transition-state theory on rev-vdW-DF2//r²SCAN+rVV10 run on bare TiN(100) slab, reaction Ru(tmm)(CO)3 → Ru(tmm)(CO)2* + CO* (Ru(tmm)(CO)3 = tricarbonyl(trimethylenemethane)ruthenium) at a full inhibitor layer of phenol (bound by phenol → C6H5O* + ½ H2; 5.6 per nm²), less one molecule per cell,, at a gas pressure of 10 Pa, in a 1.78 nm² simulation cell (remark: not checked against measurements; from a constrained structure, not a true saddle; with estimated vibrations) finished: Arrhenius activation energy referenced to the adsorbed state at 250 °C = 4.64 eV, log k (base 10, k in s⁻¹) for the surface reaction from the adsorbed state at 250 °C = -33.4, log10 of the reaction probability per surface collision at 250 °C = -45.1
transition-state theory on optB88-vdW//r²SCAN+rVV10 run on amorphous HfO2 with 6.7 OH per nm², reaction O-H* + HfCpCl3 → O-Hf(C5H5)Cl2* + HCl (HfCpCl3 = trichloro(cyclopentadienyl)hafnium) at a full inhibitor layer of butanethiol (bound by BuSH + OH* → C4H9S* + H2O; 3.3 per nm²), 1.19 nm² cell, gas at 10 Pa (remark: not checked against measurements; from a constrained structure, not a true saddle; one patch of a glass that a learned potential made; with estimated vibrations) finished: Arrhenius activation energy referenced to the adsorbed state at 250 °C = 1.07 eV, log k (base 10, k in s⁻¹) for the surface reaction from the adsorbed state at 250 °C = 1.9, log10 of the reaction probability per surface collision at 250 °C = -2.8
transition-state theory on ωB97M-V//r²SCAN+rVV10 run on amorphous SiO2 film surface with an areal OH density of 4.1/nm², reaction O-H* + Cu(dmap)2 → O-Cu(dmap)* + Hdmap (Cu(dmap)2 = bis(1-dimethylamino-2-propoxo)copper) at a full inhibitor layer of (dimethylamino)trimethylsilane (bound by SiMe3(NMe2) + H* → SiC3H9* + C2H7N; 2.8 per nm²), less one molecule per cell,, at a gas pressure of 10 Pa, in a 1.45 nm² simulation cell (remark: not checked against measurements; an unconfirmed saddle; one patch of a glass that a learned potential made; the slab has a lower form; with estimated vibrations) finished: Arrhenius activation energy referenced to the adsorbed state at 250 °C = 0.77 eV, log k (base 10, k in s⁻¹) for the surface reaction from the adsorbed state at 250 °C = 4.5, log10 of the reaction probability per surface collision at 250 °C = -3.7
transition-state theory on r²SCAN+rVV10 run on Ge(100)-(2×1), with one H on each dimer atom, reaction Ge-H* + AsH3 → Ge-AsH2* + H2, 1.28 nm² cell, gas at 10 Pa (remark: this method missed its lab check on sticking probabilities; a lower path may exist) finished: Arrhenius activation energy referenced to the adsorbed state at 250 °C = 1.80 eV, log10 A (s⁻¹), reaction from the adsorbed state, 250 °C = 12.2, log k (base 10, k in s⁻¹) for the surface reaction from the adsorbed state at 250 °C = -5.1, base-10 logarithm of the reverse rate coefficient in s⁻¹ at 250 °C = -9.7, log10 of the reaction probability per surface collision at 250 °C = -18.4
transition-state theory on r²SCAN+rVV10 run on Rh (111), bare, reaction [C6H6N]* + MoO2Cl2 → Cl* + [C6H6N]MoO2Cl at a full inhibitor layer of aniline (bound by aniline → C6H6N* + ½ H2; 3.0 per nm²), at a gas pressure of 10 Pa, in a 0.99 nm² simulation cell (remark: not checked against measurements; an unconfirmed saddle; r2SCAN+rVV10's magnetism here may be an artefact; with estimated vibrations) finished: Arrhenius activation energy referenced to the adsorbed state at 400 °C = 1.08 eV, log10 A (s⁻¹), reaction from the adsorbed state, 400 °C = 13.2, log k (base 10, k in s⁻¹) for the surface reaction from the adsorbed state at 400 °C = 5.1, base-10 logarithm of the reverse rate coefficient in s⁻¹ at 400 °C = 11.2, log10 of the reaction probability per surface collision at 400 °C = -4.7
transition-state theory on optB88-vdW//r²SCAN+rVV10 run on amorphous Si3N4 with 4.3 NH2 and 4.3 NH per nm², carrying the product of N-H* + Ru(EtCp)(NC4H4) → N-Ru(EtCp)* + pyrrole, reaction Ru(EtCp)* + H2 → RuH(EtCp)* + H* (with that H on an atom that held the fragment), at a gas pressure of 10 Pa, in a 1.16 nm² simulation cell (remark: not checked against measurements; a higher saddle may lie on the way; a lower path may exist; its edge-sharing tetrahedra may be unusually reactive; one patch of a glass that a learned potential made; the precursor's own reaction is doubtful; the slab has a lower form) finished: Arrhenius activation energy referenced to the adsorbed state at 250 °C = 1.05 eV, log k (base 10, k in s⁻¹) for the surface reaction from the adsorbed state at 250 °C = 0.3, base-10 logarithm of the reverse rate coefficient in s⁻¹ at 250 °C = 4.3, log10 of forward reaction events per site per second at 250 °C, disregarding the reverse reaction = -6.9
transition-state theory on optB88-vdW//r²SCAN+rVV10 run on hydroxylated rutile-type SnO2(110) with 4.7 μ1-OH and 4.7 μ2-OH per nm², reaction Ru(tmm)(CO)3 → Ru(tmm)(CO)2* + CO (Ru(tmm)(CO)3 = tricarbonyl(trimethylenemethane)ruthenium), at a gas pressure of 10 Pa, in a 1.29 nm² simulation cell (remark: r2SCAN+rVV10 missed its lab check on sticking probabilities; sensitive to the slab's thickness; with estimated vibrations) finished: Arrhenius activation energy referenced to the adsorbed state at 250 °C = 1.51 eV, log k (base 10, k in s⁻¹) for the surface reaction from the adsorbed state at 250 °C = -1.3, base-10 logarithm of the reverse rate coefficient in s⁻¹ at 250 °C = 8.1, log10 of the reaction probability per surface collision at 250 °C = -13.1
transition-state theory on rev-vdW-DF2//r²SCAN+rVV10 run on Ru (0001), bare, reaction Ru(EtCp)2 → C14H17Ru* + H* (by C-H scission; Ru(EtCp)2 = bis(ethylcyclopentadienyl)ruthenium) at a full inhibitor layer of (dimethylamino)dimethyl(3,3,3-trifluoropropyl)silane (bound by SiMe2(C2H4CF3)(NMe2) → SiC7H15NF3* + ½ H2; 1.9 per nm²), less one molecule per cell,, at a gas pressure of 10 Pa, in a 1.57 nm² simulation cell (remark: not checked against measurements; an unconfirmed saddle; with estimated vibrations) finished: Arrhenius activation energy referenced to the adsorbed state at 250 °C = 0.57 eV, log k (base 10, k in s⁻¹) for the surface reaction from the adsorbed state at 250 °C = 7.6, base-10 logarithm of the reverse rate coefficient in s⁻¹ at 250 °C = 9.7, log10 of the reaction probability per surface collision at 250 °C = 0.0
transition-state theory on r²SCAN+rVV10 run on AlN(0001), with NH2 on three in four of the top Al atoms and NH3 on the rest, carrying the product of N-H* + Ru(EtCp)(dmpd) → N-Ru(EtCp)* + Hdmpd, reaction Ru(EtCp)* + H2 → RuH* + EtCpH, at a gas pressure of 10 Pa, in a 1.00 nm² simulation cell (remark: not checked against measurements; a lower path may exist; a structure isn't fully relaxed; the polar slab has an unscreened field; the precursor's own reaction is doubtful; the saddle covers only part of the step; the saddle may be that of another motion) finished: Arrhenius activation energy referenced to the adsorbed state at 250 °C = 2.07 eV, log10 A (s⁻¹), reaction from the adsorbed state, 250 °C = 11.9, log k (base 10, k in s⁻¹) for the surface reaction from the adsorbed state at 250 °C = -8.1, base-10 logarithm of the reverse rate coefficient in s⁻¹ at 250 °C = 5.6, log10 of forward reaction events per site per second at 250 °C, disregarding the reverse reaction = -14.5
transition-state theory on rev-vdW-DF2//r²SCAN+rVV10 run on Cu2O(100) with 5.6 bridging OH per nm² (a model of copper's native oxide), carrying the product of CoCp(CO)2 → C7H4CoO2* + H* (by C-H scission), reaction Co(CO)2(C5H4)* + H2 → Co(CO)(C5H4)(H2)* + CO (with the co-reactant's H-H bond parted), at a gas pressure of 10 Pa, in a 1.43 nm² simulation cell (remark: not checked against measurements; a higher saddle may lie on the way; a spin crossing wasn't calculated; an approximate top, which may be no true saddle; its electronic state is in doubt; the precursor's own reaction is doubtful; with estimated vibrations) finished: Arrhenius activation energy referenced to the adsorbed state at 250 °C = 2.19 eV, log k (base 10, k in s⁻¹) for the surface reaction from the adsorbed state at 250 °C = -9.0, base-10 logarithm of the reverse rate coefficient in s⁻¹ at 250 °C = 0.0, log10 of the reaction probability per surface collision at 250 °C = -22.2
transition-state theory on r²SCAN+rVV10 run on Cu (100), bare, reaction MoCl5 → MoCl5* (between the inhibitors) at a full inhibitor layer of butanethiol (bound by BuSH → C4H9S* + ½ H2; 5.9 per nm²), less one molecule per cell,, at a gas pressure of 10 Pa, in a 1.01 nm² simulation cell (remark: not checked against measurements; from a constrained structure, not a true saddle; the adsorbed precursor is ionized, so this holds only at about one per cell; the inhibitors move aside, over an unknown barrier; the reference layer relaxed to a lower form; the top may be a constrained point on the way into the layer; with estimated vibrations) finished: Arrhenius activation energy referenced to the adsorbed state at 400 °C = 0.53 eV, log10 A (s⁻¹), reaction from the adsorbed state, 400 °C = 12.2, log k (base 10, k in s⁻¹) for the surface reaction from the adsorbed state at 400 °C = 8.2, log10 of forward reaction events per site per second at 400 °C, disregarding the reverse reaction = 4.1
transition-state theory on rev-vdW-DF2//r²SCAN+rVV10 run on wz-CoO(0001) with 5.7 bridging OH nm⁻², as a model of the native oxide on cobalt, reaction C2H5O* + H2 → EtOH + H* at a full inhibitor layer of ethanol (bound by EtOH + OH* → C2H5O* + H2O; 5.7 per nm²), at a gas pressure of 10 Pa, in a 1.40 nm² simulation cell (remark: r2SCAN+rVV10 missed its lab check on layers' densities and losses; includes a rearrangement of the surface; the reference surface relaxed to a lower form; this method nearly closes the oxide's gap) finished: Arrhenius activation energy referenced to the adsorbed state at 250 °C = 0.53 eV, log k (base 10, k in s⁻¹) for the surface reaction from the adsorbed state at 250 °C = 6.2
transition-state theory on ωB97M-V//r²SCAN+rVV10 run on amorphous Ta2O5 film surface with an areal OH density of 4.7/nm², reaction O-H* + Mo(MeCp)(CO)2(NO) → O-Mo(CO)2(NO)* + MeCpH (Mo(MeCp)(CO)2(NO) = dicarbonyl(methylcyclopentadienyl)(nitrosyl)molybdenum), at a gas pressure of 10 Pa, in a 1.27 nm² simulation cell (remark: r2SCAN+rVV10 missed its lab check on sticking probabilities; an upper limit; one patch of a glass that a learned potential made; the slab has a lower form) finished: Arrhenius activation energy referenced to the adsorbed state at 250 °C = 1.59 eV, log k (base 10, k in s⁻¹) for the surface reaction from the adsorbed state at 250 °C = -2.1, log10 of the reaction probability per surface collision at 250 °C = -7.8
transition-state theory on HSE06-D3(BJ)//r²SCAN+rVV10 run on amorphous WO3 with 4.1 OH per nm² (a model of tungsten's native oxide), reaction C6H11O* + H2 → C6H12O + H* at a full inhibitor layer of 3-hexyne (bound by hexyne + H* → C6H11*; 2.7 per nm²), 1.46 nm² cell, gas at 10 Pa (remark: r2SCAN+rVV10 missed its lab check on layers' densities and losses; one patch of a glass that a learned potential made) finished: Arrhenius activation energy referenced to the adsorbed state at 250 °C = 2.24 eV, log k (base 10, k in s⁻¹) for the surface reaction from the adsorbed state at 250 °C = -10.5, base-10 logarithm of the reverse rate coefficient in s⁻¹ at 250 °C = -0.7, log10 of the reaction probability per surface collision at 250 °C = -24.4
transition-state theory on rev-vdW-DF2//r²SCAN+rVV10 run on amorphous InGaZnO4 film surface with an areal OH density of 6.9/nm², reaction O-H* + Ru(tmm)(CO)3 → O-Ru(CO)3(tmm·H)* (Ru(tmm)(CO)3 = tricarbonyl(trimethylenemethane)ruthenium) at a full inhibitor layer of aniline (bound by aniline + OH* → C6H6N* + H2O; 4.3 per nm²), at a gas pressure of 10 Pa, in a 1.16 nm² simulation cell (remark: not checked against measurements; from a constrained structure, not a true saddle; one patch of a glass that a learned potential made; the slab has a lower form; with estimated vibrations) finished: Arrhenius activation energy referenced to the adsorbed state at 250 °C = 3.64 eV, log k (base 10, k in s⁻¹) for the surface reaction from the adsorbed state at 250 °C = -22.2, log10 of the reaction probability per surface collision at 250 °C = -36.5
transition-state theory on HSE06-D3(BJ)//r²SCAN+rVV10 run on Si(100)-(2×1) surface with one OH and one H per dimer and all OH groups aligned on one side of the row, reaction O-[C3H9Si]* + HfCl4 → O-HfCl3* + [C3H9Si]Cl at a full inhibitor layer of (dimethylamino)trimethylsilane (bound by SiMe3(NMe2) + H* → SiC3H9* + C2H7N; 3.4 per nm²), at a gas pressure of 10 Pa, in a 1.18 nm² simulation cell (remark: not checked against measurements; from a constrained structure, not a true saddle; with estimated vibrations) finished: Arrhenius activation energy referenced to the adsorbed state at 250 °C = 3.30 eV, log k (base 10, k in s⁻¹) for the surface reaction from the adsorbed state at 250 °C = -20.3, log10 of the reaction probability per surface collision at 250 °C = -33.9